Formula; System; Method; Remark; Result
Ge-Si bond oxidation in an aqueous medium with HO₂⁻ as the oxidant (SiGe represented by a GeH₂(SiH₃)-SiH₃ cluster); no further explicit waters, etchant at 1 mol/L, an alternative to the lowest path found, multistep oxidation; ωB97M-V/C-PCM//B3LYP-D4; "this method missed its lab check; rough, as a constrained structure stands in for a saddle; with so few waters the separated reactants lie too high, so the etchant seems too reactive; ωB97M-V's barriers for Ge and SiGe are far above those from measured etch rates"; ΔG‡(25 °C, largest rise from reactants or any earlier minimum) 36.1 kJ mol⁻¹
gas-phase W(C₂H₄)(CO)₅ fragmentation yielding W(CO)₅ and C₂H₄; -; B2GP-PLYP-D3(BJ)//ωB97X-D3(BJ); not checked against measurements; D_0 1.50 eV
pristine Cu(111); "bis(ethylcyclopentadienyl)ruthenium adsorbed on a full inhibitor layer of CF3COOH (bound by CF3COOH → C2O2F3* + ½ H2; 6.1 per nm²), less one molecule per cell,, 1.48 nm² cell"; optB88-vdW//r2SCAN+rVV10; "not checked against measurements; the adsorbed precursor is ionized, so this holds only at about one per cell"; molecular adsorption energy (negative if bound) -1.40 eV
amorphous oxide with a metal composition of In:Ga:Zn = 1:2:1; "Ga atom (bonded to 4 O; 2.90 Å from the defect) at interstitial H (charge +1; as a hydroxyl; nearest metals In at 2.7 Å, Ga at 2.9 Å, In at 2.9 Å, Ga at 3.2 Å and Ga at 3.3 Å)"; LAK on r2SCAN geometries; "such values missed their lab check; a learned potential made the glass; includes a lasting rearrangement of the glass; the sign means little, as η is near 1"; ⁷¹Ga quadrupolar coupling constant C_Q 8.7 MHz
ZrO₂:Sc,F (P21/c monoclinic) with 3.12% cation-site Sc and 1.56% anion-site F; stress-free, one quasi-random Zr31ScO63F cell; r2SCAN+rVV10; -; "effective coordination number of scandium 6.8; average length of bonds to Sc 2.148 Å; effective coordination number of zirconium 6.7; average length of bonds to Zr 2.141 Å; effective coordination number of oxygen 3.4; average length of bonds to O 2.142 Å"
gaseous Mg(acac)2(SMe2); acac: acetylacetonato; PBE0-D3(BJ); -; "electric dipole moment 1.92 D; energy of the highest occupied molecular orbital -6.30 eV; calculated HOMO/LUMO gap, ΔEH-L 5.35 eV; zero-point energy (ZPE) 796.8 kJ mol⁻¹; standard molar entropy at 298 K 683 J/(mol K); wavenumber of the strongest IR-active mode in the harmonic approximation 1661 cm-1"
(112) slab of tetragonal WSi2 with one Br atom substituted at the W site 3.1 Å below its Si-terminated surface; Br moves off-site on relaxation; BEEF-vdW on rescaled rev-vdW-DF2 geometries; "the same calculation in rev-vdW-DF2 missed its lab check on pure metals; metastable, as a structure with a displaced host atom lies over 1 eV lower; reference state: metastable, as a structure with a displaced host atom lies lower"; segregation energy relative to the equivalent site 5.1 Å below the surface (negative if this site is favored) -1.22 eV
gas-phase DEA channel W(CO)₂(N₂) + e⁻ → W(CO)(N₂)⁻ + CO; -; CCSD(T)//ωB97X-D3(BJ); "not checked against measurements; some of this molecule's thresholds have a large triples correction"; thermodynamic energy threshold E_thr at 0 K 0.86 eV